Calculated properties

amorphous InGaZnO4 of low density (5.53 g/cm³), O atom (bonded to 3 Ga; 3.27 Å from the defect) at an O vacancy (charge +2; the missing O was bonded to 2 In and 1 Ga; nearest metals In at 2.2 Å, Ga at 2.3 Å, In at 2.4 Å, In at 3.3 Å and Ga at 3.6 Å) by DFT-r2SCAN (remark: such values missed their lab check; a learned potential made the glass) -> quadrupole coupling C_Q of ¹⁷O 4.79 MHz, field-gradient asymmetry η 0.07